DFT results

Within HSE, Al3Co4Si (space group No. 229) (remark: doubtful) is found to have a transverse elastic wave velocity in the polycrystal of 4.236 km s⁻¹ and an elastic Debye temperature θ_D of 626.5 K.
Within r²SCAN, HfMg2Pt4ScSr2 (space group No. 21) is found to have a lowest zone-center optical phonon frequency (negative if imaginary) of 66.78 cm⁻¹.